DFT results

Formula, Space group, Case, Method, Remark, Result
Ag5Al4, I4/mmm, "(100) surface, 8.7 Å film", PBEsol, -, surface formation energy 1.17 J/m^2
Fe2CoNi5, Cmmm, -, r2SCAN, -, average distance between Fe and its 12 nearest neighbours 2.486 angstrom
Co5Pd4Ni3, Cm, "neutral vacant cobalt site (next to 4 Co, 3 Ni and 4 Pd), supercell size: 36 atoms, reference: pure elements", MACE-MPA-0 (machine-learned potential), -, formation energy 1.30 eV
HfGaAl (100) surface, P4/nmm, 7.7 Å thick film, HSE06, -, work function φ 4.22 eV
Ba3As, R-3m, -, PET-OMat-S (machine-learned potential), -, G_VRH 4.82 GPa; modulus of elasticity (Hill average) 12.75 GPa; elastic modulus C11 24.04 GPa; elastic modulus C12 8.34 GPa; elastic modulus C13 4.79 GPa; elastic modulus C33 24.11 GPa
CoNiAl6 (11-20) surface, R3m, 5.5 Å thick film, r2SCAN, -, work function φ 4.28 eV
GaSF, Pnnm, "P substituting for S, 1 in 8", DD-r²SCANH, -, calculated maximum bandgap in the neighbourhood of the Fermi energy 3.392 eV; calculated E_LUMO − E_HOMO 3.392 eV; net magnetic moment of the simulation cell (spin only) 1 μB; largest local magnetic moment (spin contribution) 0.419 μB
Tl5In3Te4, P3m1, -, HSE12s, -, calculated band gap 0.00 eV
YRu2GeSi (100) surface, I4mm, 8.3 Å thick film, optB88-vdW, doubtful: it includes the strain energy of another functional's geometry, surface formation energy 2.15 J/m^2
LiMgCl2Br, P21/m, -, r²SCAN+D3(BJ), -, calculated band gap 5.89 eV
Y2Pt3Cu (10-10) surface, P63/mmc, 4.7 Å thick film, r²SCAN+SOC, -, calculated band gap 0.00 eV
Zr4C3P, P63/mmc, "substitutional scandium impurity at the zirconium site (6-fold site), 1 out of 24", r2SCAN, -, density of states within about 0.4 eV of the Fermi energy 0.192 states/eV per atom